Relaxed structures from a DFT study of Zn on Hf's site near the interface of amorphous HfO2 on amorphous In3GaZn2O8

They can include metastable forms and reference structures, such as a clean host or a free molecule. Learned potentials proposed many of the starting structures, and made any amorphous part.

A periodic cell (Ga10Hf39In30O160Zn21, charge +1, net moment 1 μB), relaxed in r2SCAN:
260
Lattice="11 0 0 0 11 0 0 0 26.6804" pbc="T T T"
O 4.375 5.724 0.305
In 1.743 9.221 0.257
O 5.098 10.982 0.485
Ga 0.838 4.058 0.733
O 3.502 8.243 0.704
In 9.633 1.804 0.933
O 10.509 5.366 0.889
Zn 5.092 1.843 1.077
O 0.422 7.749 1.098
O 7.029 5.26 1.391
Zn 6.904 7.344 1.406
O 8.854 7.316 1.522
O 7.434 9.664 1.465
In 9.619 9.367 1.778
In 1.899 0.929 1.95
O 0.591 2.578 1.894
In 4.885 9.489 1.945
O 0.708 10.185 1.888
O 1.949 5.034 1.963
In 3.671 6.488 2.087
Zn 7.234 0.39 2.335
In 8.896 5.249 2.334
O 3.584 2.134 2.412
Zn 5.934 4.1 2.437
Ga 0.747 6.437 2.401
O 9.248 0.389 2.472
O 6.45 2.254 2.494
O 5.403 7.587 2.748
O 9.162 3.185 2.761
O 3.136 10.389 2.912
Zn 3.035 3.781 3.279
O 2.13 7.33 3.278
O 4.611 5.006 3.451
O 5.778 10.682 3.556
O 10.505 5.926 3.654
In 1.544 9.236 3.701
Zn 4.228 0.831 3.838
O 10.262 9.065 3.879
Zn 7.761 2.443 3.963
In -0.001 3.348 3.988
O 7.888 5.613 4.232
O 0.688 1.253 4.274
In 9.946 0.101 4.515
In 5.763 6.569 4.665
In 9.242 7.363 4.689
O 1.859 3.943 4.769
O 8.004 0.679 4.929
O 7.282 8.083 4.895
In 6.635 9.931 5.346
O 3.487 1.319 5.499
O 9.779 3.626 5.643
O 7.043 3.096 5.672
O 3.828 6.911 5.687
O 1.847 9.319 5.764
Ga 8.081 4.65 5.855
In 1.528 1.114 6.244
In 2.602 5.249 6.214
O 6.316 5.512 6.378
O 4.748 9.703 6.369
O 10.635 0.027 6.538
Ga 3.346 8.469 6.539
O 9.907 7.922 6.573
Ga 4.264 0.416 6.919
In 7.649 1.437 6.933
Zn 5.499 3.596 6.887
Zn 0.317 9.17 6.994
O 7.479 10.366 7.223
O 5.585 1.574 7.421
O 8.82 5.305 7.447
O 3.823 4.242 7.514
O 0.999 5.503 7.467
In 10.556 3.955 7.67
O 2.741 0.305 7.928
O 0.826 2.228 7.935
Ga 9.155 7.034 7.959
O 9.059 2.308 8.13
Zn 6.363 6.072 8.189
O 2.803 8.109 8.275
In 10.303 0.569 8.6
O 6.333 4.091 8.828
O 7.55 7.553 8.78
Zn 1.451 6.724 8.945
O 0.487 9.758 8.884
In 7.039 9.672 9.107
Zn 2.143 1.938 9.339
O 10.417 6.988 9.312
Zn 5.432 1.325 9.419
In 4.313 4.484 9.569
In 2.632 9.807 9.551
O 5.013 10.394 9.61
O 7.289 1.2 9.795
In 7.98 3.332 9.816
O 10.008 4.23 9.82
O 5.267 6.463 9.84
O 9.056 10.011 9.784
O 3.993 2.45 9.877
O 2.639 5.695 10.215
Ga 10.504 8.775 10.277
O 10.415 1.141 10.595
O 2.293 0.468 10.767
Ga 9.775 5.874 10.823
O 1.282 8.045 10.774
In 6.99 7.076 11.033
O 1.646 2.984 11.134
In 3.746 7.224 11.144
O 7.973 5.258 11.222
O 6.708 9.138 11.229
In 8.509 0.512 11.325
O 9.191 7.635 11.358
In 10.598 3.006 11.551
O 3.581 9.196 11.576
Ga 5.182 10.163 11.577
Zn 0.768 0.358 11.915
In 3.55 1.955 11.912
O 8.482 2.694 11.864
O 4.077 4.107 12.055
In 2.034 4.816 12.051
O 10.833 5.146 12.247
O 10.772 9.697 12.249
O 5.458 0.954 12.258
O 5.379 6.766 12.565
In 1.192 8.211 12.863
Zn 7.978 4.237 12.975
O 10.799 1.609 13.234
O 2.614 6.63 13.153
In 9.121 8.66 13.177
O 8.195 10.688 13.212
Ga 4.939 5.114 13.305
O 2.591 1.026 13.556
O 5.223 9.935 13.674
O 1.431 3.923 13.882
O 6.327 4.094 13.917
O 10.623 7.292 13.98
Zn 5.801 8.104 13.979
O 7.626 7.689 14.086
Hf 6.342 0.574 14.226
Zn 3.361 10.338 14.248
Zn 9.69 0.53 14.447
Hf 10.949 5.289 14.438
O 8.967 4.921 14.553
Hf 1.221 2.054 14.699
O 2.121 8.815 14.679
O 4.166 5.315 15.006
O 5.118 1.947 15.169
O 8.086 1.048 15.33
Hf 3.057 7.026 15.348
O 0.386 0.162 15.45
Zn 8.12 6.535 15.506
O 10.707 3.333 15.625
O 4.799 8.041 15.653
O 1.308 6.037 15.835
Hf 5.668 3.96 15.888
O 6.005 10.798 16.149
Zn 8.914 3.641 16.241
O 3.152 10.65 16.215
O 2.458 2.267 16.263
O 6.623 5.627 16.434
Hf 1.316 9.806 16.63
O 7.198 2.966 16.755
Hf 4.298 1.116 16.886
O 9.641 6.16 17.045
O 7.585 8.032 16.973
Hf 5.787 8.996 17.151
Hf 7.757 1.018 17.327
O 2.529 7.847 17.3
O 10.862 8.386 17.274
O 4.413 3.517 17.435
O 0.394 4.223 17.579
O 9.445 10.727 17.594
O 8.926 5.046 17.726
Hf 0.738 6.525 17.767
Hf 2.23 3.345 17.919
O 9.276 2.135 18.211
Hf 9.043 8.81 18.231
O 5.899 1.259 18.322
Hf 6.959 6.18 18.334
O 1.304 10.709 18.428
O 5.322 7.449 18.451
O 4.474 9.959 18.476
O 7.227 10.05 18.531
O 3.396 1.797 18.69
O 2.252 5.235 18.771
O 0.939 2.182 19.084
Hf 10.493 0.584 19.178
Hf 10.205 3.691 19.305
O 6.094 4.77 19.27
Hf 5.272 2.983 19.449
O 8.357 7.227 19.447
Hf 3.581 8.195 19.363
O 10.725 5.854 19.5
O 1.466 7.712 19.685
O 10.039 9.499 19.902
Hf 5.933 10.72 20.038
Hf 2.503 0.678 20.12
O 8.676 4.49 20.431
O 6.865 2.384 20.463
O 9.848 1.983 20.641
O 4.529 1.047 20.749
Hf 1.551 5.78 20.679
O 3.629 6.637 20.677
O 2.695 9.7 20.704
O 5.072 9.064 20.874
O 0.618 0.193 20.98
O 0.487 3.995 21.012
O 4.289 3.703 21.092
Hf 9.304 6.295 21.056
Hf 0.67 9.078 21.17
O 7.334 10.642 21.415
O 2.297 1.935 21.726
O 0.105 6.968 21.846
Hf 7.609 3.461 21.907
Hf 0.292 2.136 22.075
O 8.079 7.566 22.067
Hf 4.434 5.489 22.204
O 6.45 5.161 22.315
O 2.288 5.613 22.548
Hf 4.178 2.143 22.637
Hf 3.915 9.112 22.576
Hf 8.216 9.48 22.659
O 1.972 8.548 22.788
O 10.24 9.387 22.762
O 8.892 5.237 22.923
O 4.18 0.018 23.097
O 6.249 2.357 23.164
O 8.98 2.552 23.212
O 4.838 7.347 23.241
O 4.085 4.046 23.606
O 0.61 0.66 23.702
Hf 7.293 6.532 23.748
O 0.471 3.248 23.799
Hf 1.382 6.861 23.826
O 7.286 8.591 24.249
O 8.635 10.871 24.231
Hf 9.747 4.202 24.517
Hf 7.559 1.671 24.602
O 3.243 1.835 24.55
Hf 10.529 10.228 24.676
O 3.78 9.172 24.828
O 6.149 0.176 24.879
O 10.971 5.883 24.88
O 5.801 5.777 24.971
O 2.836 6.297 25.043
Hf 4.143 0.101 25.24
Hf 1.188 1.883 25.243
O 0.604 8.481 25.223
O 8.038 3.489 25.391
O 8.488 6.173 25.373
Hf 3.866 4.294 25.582
Hf 4.535 7.363 25.571
Hf 7.297 9.891 26.067
O 10.868 0.543 26.18
O 10.597 3.101 26.171
O 9.301 9.121 26.195
O 2.174 3.495 26.268
Zn 6.765 4.622 26.277
Hf 10.05 7.09 26.333
O 5.292 3.134 26.356
O 2.406 0.281 26.488
O 7.96 0.954 26.58
O 6.069 8.277 26.557

A periodic cell (Ga10Hf39In30O160Zn21, charge +2), relaxed in r2SCAN:
260
Lattice="11 0 0 0 11 0 0 0 26.6804" pbc="T T T"
O 4.368 5.717 0.298
In 1.743 9.218 0.262
O 5.1 10.977 0.484
Ga 0.835 4.056 0.733
O 3.505 8.238 0.699
In 9.632 1.8 0.937
O 10.501 5.359 0.879
Zn 5.092 1.84 1.076
O 0.425 7.74 1.094
O 7.026 5.256 1.387
Zn 6.904 7.341 1.406
O 8.854 7.314 1.515
O 7.433 9.663 1.464
In 9.618 9.363 1.78
O 0.585 2.574 1.89
In 4.881 9.486 1.949
O 0.706 10.179 1.89
In 1.893 0.926 1.957
O 1.945 5.032 1.964
In 3.671 6.482 2.084
Zn 7.231 0.383 2.346
In 8.894 5.247 2.331
O 3.581 2.13 2.409
Zn 5.933 4.098 2.438
Ga 0.749 6.436 2.404
O 9.245 0.385 2.472
O 6.448 2.249 2.493
O 5.402 7.583 2.745
O 9.159 3.183 2.763
O 3.133 10.385 2.913
Zn 3.033 3.776 3.275
O 2.133 7.327 3.279
O 4.608 5.003 3.451
O 5.774 10.677 3.561
O 10.503 5.923 3.651
In 1.545 9.232 3.709
Zn 4.227 0.831 3.835
O 10.263 9.063 3.882
Zn 7.756 2.442 3.961
In 10.993 3.35 3.987
O 7.887 5.612 4.231
O 0.684 1.254 4.274
In 9.944 0.1 4.514
In 5.761 6.567 4.663
In 9.239 7.361 4.687
O 1.856 3.934 4.768
O 8 0.675 4.929
O 7.279 8.08 4.901
In 6.632 9.926 5.351
O 3.479 1.318 5.495
O 9.778 3.629 5.648
O 7.042 3.096 5.672
O 3.828 6.911 5.695
O 1.847 9.314 5.775
Ga 8.081 4.65 5.854
In 1.522 1.126 6.243
In 2.597 5.25 6.2
O 6.314 5.51 6.377
O 4.747 9.702 6.383
O 10.632 0.035 6.54
Ga 3.346 8.466 6.55
O 9.903 7.924 6.574
Ga 4.258 0.418 6.911
In 7.647 1.438 6.927
Zn 5.495 3.599 6.878
Zn 0.307 9.178 6.99
O 7.477 10.367 7.229
O 5.58 1.575 7.418
O 3.815 4.238 7.504
O 8.814 5.303 7.456
O 1.002 5.497 7.468
In 10.553 3.958 7.671
O 2.743 0.317 7.938
O 0.819 2.23 7.947
Ga 9.154 7.033 7.958
O 9.05 2.311 8.136
Zn 6.367 6.075 8.184
O 2.811 8.106 8.295
In 10.299 0.579 8.601
O 6.324 4.099 8.834
O 7.551 7.552 8.791
Zn 1.454 6.716 8.938
O 0.485 9.769 8.887
In 7.038 9.674 9.109
Zn 2.141 1.94 9.34
O 10.426 6.993 9.307
Zn 5.421 1.325 9.405
In 4.298 4.498 9.547
In 2.631 9.816 9.552
O 5.006 10.391 9.633
O 7.273 1.202 9.802
In 7.975 3.334 9.81
O 10.005 4.234 9.832
O 5.254 6.472 9.834
O 9.054 10.022 9.791
O 3.987 2.463 9.874
O 2.624 5.685 10.24
Ga 10.502 8.777 10.263
O 10.403 1.161 10.603
O 2.296 0.472 10.781
Ga 9.778 5.884 10.819
O 1.291 8.069 10.779
In 6.979 7.072 11.028
In 3.726 7.236 11.124
O 1.638 2.971 11.184
O 7.975 5.266 11.233
O 6.72 9.137 11.243
In 8.497 0.518 11.324
O 9.2 7.646 11.347
In 10.584 3.025 11.573
O 3.583 9.197 11.626
Ga 5.19 10.159 11.586
Zn 0.739 0.368 11.882
In 3.567 1.956 11.896
O 8.471 2.691 11.866
O 4.052 4.092 12.102
In 2.022 4.806 12.09
O 5.464 0.956 12.271
O 10.835 5.182 12.255
O 10.762 9.719 12.267
O 5.344 6.764 12.559
In 1.19 8.243 12.86
Zn 7.965 4.234 12.965
O 2.559 6.618 13.197
In 9.093 8.674 13.154
O 8.198 10.697 13.231
O 10.797 1.639 13.271
Ga 4.939 5.116 13.313
O 2.644 1.021 13.573
O 5.267 9.936 13.686
O 1.329 3.912 13.943
O 6.331 4.104 13.934
O 10.604 7.338 13.995
O 7.631 7.612 14.031
Zn 5.815 8.091 13.968
Hf 6.36 0.597 14.222
Zn 3.406 10.295 14.24
Zn 9.694 0.529 14.45
Hf 10.938 5.378 14.446
O 9.014 4.815 14.56
Hf 1.302 1.998 14.661
O 2.118 8.829 14.678
O 4.155 5.311 15.018
O 5.125 1.948 15.185
O 8.107 1.13 15.323
Hf 3.052 7.029 15.34
O 0.4 0.201 15.458
Zn 8.125 6.539 15.506
O 4.801 8.041 15.638
Hf 5.644 3.962 15.895
O 1.305 6.072 15.862
O 10.817 3.572 16.039
O 6.053 10.805 16.149
Zn 8.821 3.675 16.232
O 3.177 10.64 16.199
O 2.478 2.248 16.258
O 6.643 5.613 16.427
Hf 1.333 9.827 16.631
O 7.154 2.967 16.806
Hf 4.327 1.083 16.898
O 7.599 8.03 16.949
O 9.679 6.146 16.992
Hf 5.795 8.988 17.135
Hf 7.759 1.024 17.326
O 0.366 4.042 17.321
O 2.529 7.879 17.299
O 10.857 8.431 17.269
O 4.407 3.522 17.458
O 9.443 10.748 17.584
O 8.953 5.06 17.708
Hf 0.738 6.616 17.77
Hf 2.287 3.307 17.92
O 9.286 2.149 18.198
Hf 9.022 8.84 18.236
O 5.913 1.242 18.34
Hf 6.966 6.18 18.331
O 5.335 7.451 18.439
O 1.312 10.735 18.419
O 4.488 9.961 18.451
O 7.232 10.035 18.529
O 3.414 1.763 18.686
O 2.125 5.173 18.714
O 0.953 2.213 19.09
Hf 10.504 0.593 19.171
Hf 10.189 3.68 19.319
O 6.101 4.776 19.268
O 10.723 5.82 19.444
O 8.372 7.229 19.43
Hf 3.592 8.201 19.369
Hf 5.301 2.979 19.461
O 1.461 7.708 19.659
O 10.044 9.517 19.888
Hf 5.927 10.707 20.038
Hf 2.506 0.685 20.141
O 8.668 4.482 20.41
O 6.886 2.387 20.469
O 9.851 1.992 20.626
O 3.614 6.585 20.609
Hf 1.537 5.768 20.66
O 2.685 9.701 20.693
O 4.535 1.037 20.756
O 5.05 9.047 20.859
O 0.614 0.199 20.977
O 0.457 4.004 21.027
Hf 9.303 6.287 21.049
O 4.29 3.691 21.078
Hf 0.662 9.081 21.17
O 7.327 10.621 21.409
O 2.294 1.943 21.735
O 0.102 6.966 21.801
Hf 7.613 3.465 21.926
Hf 0.284 2.137 22.091
O 8.088 7.557 22.056
Hf 4.427 5.488 22.186
O 6.445 5.16 22.309
O 2.284 5.62 22.526
Hf 4.182 2.145 22.645
Hf 3.906 9.116 22.588
Hf 8.217 9.472 22.661
O 1.967 8.544 22.776
O 10.244 9.38 22.753
O 8.893 5.221 22.903
O 4.171 0.022 23.099
O 6.255 2.357 23.16
O 8.997 2.543 23.206
O 4.816 7.339 23.213
O 4.084 4.052 23.593
O 0.609 0.66 23.701
Hf 7.296 6.523 23.745
O 0.482 3.25 23.802
Hf 1.391 6.856 23.829
O 7.278 8.58 24.239
O 8.638 10.862 24.223
Hf 9.752 4.201 24.52
Hf 7.565 1.661 24.603
O 3.254 1.844 24.558
Hf 10.531 10.223 24.679
O 3.786 9.168 24.819
O 6.151 0.172 24.875
O 10.974 5.882 24.869
O 5.804 5.783 24.966
O 2.837 6.291 25.034
Hf 4.144 0.1 25.246
Hf 1.189 1.878 25.249
O 0.609 8.478 25.219
O 8.031 3.49 25.371
O 8.498 6.161 25.356
Hf 3.863 4.283 25.576
Hf 4.536 7.358 25.575
Hf 7.296 9.887 26.069
O 10.868 0.534 26.18
O 10.592 3.092 26.165
O 9.299 9.116 26.188
O 2.169 3.494 26.267
Zn 6.761 4.615 26.275
Hf 10.052 7.086 26.332
O 5.291 3.13 26.352
O 2.406 0.278 26.485
O 7.965 0.952 26.572
O 6.073 8.271 26.553

A periodic cell (Ga10Hf39In30O160Zn21, charge -2), relaxed in r2SCAN:
260
Lattice="11 0 0 0 11 0 0 0 26.6804" pbc="T T T"
In 1.666 9.256 0.214
O 4.321 5.71 0.308
O 4.984 0.054 0.533
Ga 0.802 4.084 0.746
O 3.416 8.259 0.689
In 9.584 1.826 0.916
O 10.487 5.404 0.914
Zn 5.014 1.915 1.089
O 0.375 7.788 1.102
O 6.974 5.315 1.431
Zn 6.879 7.407 1.438
O 7.397 9.657 1.449
O 8.826 7.346 1.559
In 9.569 9.403 1.757
O 0.544 2.609 1.913
In 4.817 9.501 1.913
O 0.653 10.22 1.871
In 1.845 0.956 1.965
O 1.908 5.051 1.988
In 3.622 6.508 2.07
Zn 7.169 0.435 2.199
In 8.857 5.272 2.33
O 3.524 2.169 2.426
Ga 0.695 6.46 2.389
O 9.189 0.422 2.468
O 6.391 2.294 2.502
Zn 5.901 4.14 2.468
O 9.108 3.207 2.758
O 5.336 7.615 2.756
O 3.083 10.413 2.914
Zn 2.991 3.812 3.301
O 2.082 7.348 3.269
O 4.562 5.032 3.465
O 5.751 10.714 3.501
O 10.472 5.942 3.66
In 1.487 9.253 3.674
Zn 4.202 0.844 3.824
O 10.218 9.095 3.865
Zn 7.714 2.432 3.963
In 10.962 3.376 3.979
O 7.852 5.627 4.233
O 0.657 1.27 4.257
In 9.904 0.129 4.503
In 5.725 6.59 4.663
In 9.2 7.385 4.665
O 1.819 3.954 4.796
O 7.969 0.701 4.947
O 7.244 8.111 4.851
In 6.598 9.963 5.294
O 3.466 1.344 5.481
O 9.763 3.663 5.634
O 7.018 3.104 5.681
O 3.793 6.923 5.662
O 1.799 9.315 5.731
Ga 8.053 4.658 5.853
In 1.506 1.143 6.228
In 2.579 5.271 6.231
O 4.701 9.722 6.296
O 6.284 5.53 6.369
O 10.613 0.045 6.512
O 9.868 7.938 6.546
Ga 3.307 8.487 6.502
Ga 4.227 0.42 6.907
Zn 5.472 3.601 6.894
In 7.594 1.431 6.974
Zn 0.285 9.178 6.978
O 7.408 10.354 7.193
O 5.531 1.583 7.417
O 8.794 5.319 7.439
O 3.801 4.261 7.519
O 0.981 5.544 7.476
In 10.552 3.982 7.668
O 2.693 0.286 7.883
O 0.834 2.261 7.914
Ga 9.123 7.055 7.943
O 9.057 2.33 8.075
Zn 6.337 6.062 8.193
O 2.793 8.107 8.231
In 10.29 0.584 8.573
O 7.514 7.56 8.739
O 6.312 4.08 8.803
O 0.462 9.768 8.849
Zn 1.45 6.737 8.99
In 6.994 9.675 9.092
O 10.386 7.024 9.287
Zn 5.397 1.312 9.446
Zn 2.097 1.945 9.371
In 2.608 9.787 9.528
In 4.285 4.466 9.591
O 4.943 10.387 9.572
O 7.273 1.211 9.697
O 9.025 10.033 9.727
In 8.001 3.365 9.764
O 10.031 4.238 9.788
O 3.96 2.441 9.883
O 5.265 6.422 9.85
O 2.629 5.678 10.242
Ga 10.485 8.808 10.273
O 10.418 1.205 10.527
O 2.283 0.456 10.73
O 1.297 8.051 10.697
Ga 9.792 5.907 10.79
In 7.011 7.069 11.031
O 7.994 5.256 11.147
O 6.6 9.085 11.138
O 1.648 2.982 11.185
In 3.782 7.18 11.174
In 8.515 0.569 11.263
O 9.152 7.668 11.35
In 10.598 3.037 11.608
O 3.525 9.158 11.571
Ga 5.128 10.132 11.577
O 8.479 2.7 11.775
Zn 0.772 0.398 11.899
In 3.54 1.927 11.948
O 4.054 4.103 12.056
In 2.01 4.814 12.128
O 10.79 9.709 12.095
O 5.41 0.892 12.21
O 10.855 5.225 12.174
O 5.442 6.766 12.577
In 1.355 8.365 12.79
Zn 8.054 4.227 12.923
O 8.008 10.664 13.008
O 2.658 6.64 13.13
O 10.813 1.529 13.164
In 9.145 8.794 13.151
Ga 4.992 5.092 13.268
O 2.57 0.995 13.564
O 5.191 9.852 13.676
O 6.378 4.041 13.783
O 10.749 7.491 13.848
O 1.236 3.97 13.966
O 7.741 7.709 14.117
Zn 5.897 8.059 14.058
Hf 6.365 0.4 14.247
O 9.094 4.792 14.413
Zn 3.369 10.405 14.38
Hf 10.938 5.587 14.457
Zn 9.802 0.796 14.746
O 2.252 8.786 14.684
Hf 1.155 2.092 14.75
O 4.3 5.303 14.971
O 5.149 1.89 15.059
Hf 3.192 7.01 15.338
O 8.112 0.369 15.383
O 0.533 10.996 15.409
Zn 8.28 6.541 15.536
O 10.432 2.483 15.653
O 4.922 8.015 15.732
Hf 5.864 3.869 15.781
O 1.564 5.934 15.824
O 5.874 10.75 16.207
O 2.483 2.368 16.261
Zn 9.178 3.796 16.332
O 10.088 6.098 16.274
O 7.411 2.742 16.388
O 6.785 5.525 16.382
O 3.171 10.687 16.362
Hf 1.355 9.763 16.7
Hf 4.368 1.21 16.843
O 7.69 7.928 17.062
Hf 7.843 0.937 17.308
O 2.567 7.846 17.309
Hf 5.902 8.933 17.299
O 4.661 3.404 17.362
O 10.891 8.32 17.364
O 0.284 4.173 17.643
Hf 0.631 6.377 17.607
O 9.605 10.678 17.642
Hf 2.068 3.32 17.956
O 8.666 4.623 18.071
O 5.976 1.278 18.317
Hf 7.157 5.956 18.326
Hf 9.119 8.808 18.296
O 9.17 1.967 18.427
O 5.322 7.332 18.419
O 7.319 10.064 18.519
O 1.413 10.609 18.54
O 3.403 1.843 18.711
O 2.303 5.218 18.76
O 4.659 9.814 18.782
O 0.875 2.09 19.073
Hf 3.544 8.085 19.188
Hf 10.491 0.528 19.319
Hf 10.055 3.668 19.285
Hf 5.241 2.983 19.423
O 6.09 4.745 19.395
O 10.701 5.912 19.496
O 8.373 7.189 19.477
O 1.504 7.739 19.79
O 10.144 9.407 19.948
Hf 2.622 0.563 20.097
Hf 6.248 10.985 20.151
O 6.818 2.259 20.52
Hf 1.545 5.781 20.606
O 8.721 4.488 20.653
O 3.74 6.705 20.66
O 4.584 1.053 20.786
O 9.899 1.97 20.769
O 2.987 9.61 20.786
O 0.754 0.128 21.033
O 0.53 4.016 20.975
O 4.3 3.715 21.109
Hf 9.318 6.34 21.103
O 7.991 10.867 21.071
Hf 0.737 9.045 21.232
O 2.349 1.943 21.644
O 5.848 9.587 21.679
Hf 7.531 3.449 21.928
O 0.112 6.976 21.911
Hf 0.4 2.191 22.037
O 8.037 7.606 22.074
Hf 4.434 5.524 22.158
O 6.441 5.16 22.374
O 2.307 5.655 22.492
Hf 7.974 9.566 22.533
Hf 4.135 2.192 22.643
Hf 4.039 9.198 22.628
O 10.092 9.391 22.749
O 2.003 8.575 22.86
O 8.885 5.355 23.035
O 4.015 0.119 23.171
O 6.176 2.343 23.216
O 8.82 2.646 23.314
O 4.839 7.343 23.274
O 4.056 4.095 23.598
O 0.58 0.676 23.702
O 0.393 3.265 23.797
Hf 7.273 6.578 23.765
Hf 1.361 6.871 23.779
O 8.496 10.915 24.196
O 7.214 8.603 24.294
O 3.191 1.947 24.605
Hf 9.678 4.239 24.55
Hf 10.412 10.242 24.576
Hf 7.468 1.727 24.684
O 3.816 9.215 24.834
O 6.067 0.198 24.922
O 10.953 5.908 24.906
O 5.79 5.804 25.008
O 2.808 6.296 25.03
O 0.532 8.514 25.203
Hf 4.067 0.172 25.267
Hf 1.105 1.899 25.252
O 8.438 6.204 25.45
Hf 4.496 7.358 25.549
O 8.036 3.497 25.554
Hf 3.813 4.279 25.56
Hf 7.242 9.866 26.027
O 10.755 0.572 26.144
O 10.575 3.134 26.198
O 9.247 9.143 26.177
O 5.28 3.133 26.319
O 2.125 3.514 26.293
Zn 6.722 4.678 26.313
Hf 10.026 7.124 26.314
O 2.313 0.318 26.485
O 7.873 0.944 26.642
O 5.975 8.311 26.611
